1. bare NiAl(110), recoil ejection of Al from the surface, kick along the outward normal to the Al atom, which has 6 Al-Ni and 4 Al-Al bonds to the surface and is outermost, 0.92 nm² cell at 0 K, one trajectory after a recoil of 6.623 eV: r²SCAN molecular dynamics strongest attractive force pulling the aluminum atom back towards the surface 2.17 eV/Å, outward normal displacement of Al at peak force 1.34 angstrom, angle between the flight direction and the surface normal as the Al comes clear 0 deg, parallel kinetic energy E_∥ of Al on clearing the surface 0.00 eV, instantaneous kinetic energy of the substrate atoms as the Al breaks clear 0.06 eV, max atomic displacement (slab atoms, at the time of Al escape) 0.08 angstrom